First-principles data

[DFT (r2SCAN)] TaMg2N3 (space group #36): elastic constant (C11) = 229 GPa, elastic constant (C12) = 94.1 GPa, elastic constant (C13) = 95.7 GPa, elastic constant (C22) = 229 GPa, elastic constant (C23) = 110 GPa, elastic constant (C33) = 143 GPa
[DFT (r2SCAN)] NiScSi (space group #62): elastic constant (C11) = 234 GPa, elastic constant (C12) = 68.9 GPa, elastic constant (C13) = 87.0 GPa, elastic constant (C22) = 268 GPa, elastic constant (C23) = 118 GPa, elastic constant (C33) = 238 GPa